First-principles data

| formula | symmetry | system | lab value | theory | remark | result |
|---|---|---|---|---|---|---|
| MnFe<sub>5</sub>Ni<sub>6</sub> | #123 | - | - | MACE-MPA-0 (machine-learned potential) | - | K<sub>0</sub> 161 GPa |
| AuCu3-type YSn<sub>3</sub> | #221 | - | - | optB88-vdW | doubtful | density of electronic states g(E) within roughly 0.2 eV on either side of the Fermi level 0.523 states/eV per atom |
| Mn<sub>2</sub>SeTe | #187 | (0001) biaxial strain, ε<sub>∥</sub> = +2.4%, ε<sub>⊥</sub> = 0 | - | DFT (PBEsol) | - | net spin moment 0.00 Bohr magnetons per atom |
| hcp Ir | #194 | - | Ir (Fm-3m): density = 22420 kg/m³ (at STP) | DFT (PBE) | - | calculated density 21.89 g cm⁻³; ⟨d<sub>NN</sub>⟩ 2.736 Å; cell parameter a 2.749 Å; unit cell dimension c 4.456 Å; avg. NN distance at the Ir site (12 neighbors) 2.742 Å |
| CSi<sub>2</sub> | #156 | - | - | MACE-MPA-0 (machine-learned potential) | - | average volume per atom 12.7 Å³/atom |
| WVC<sub>2</sub> | #156 | - | - | MS2 | - | density of electronic states g(E) within roughly 0.4 eV on either side of the Fermi level 0.501 states/eV per atom |
| Ba3Ir2NiO9 | P63/mmc | - | - | PBE+U | - | largest local magnetic moment (spin contribution) 1.810 Bohr magnetons |
| WMoRu<sub>6</sub> | #187 | under uniaxial strain of -2.25% in the [1-100] direction, other dimensions fixed | - | PET-OMAD-S (machine-learned potential) | - | strain energy 11.01 meV/atom; uniaxial stress (tension positive) -11.91 GPa |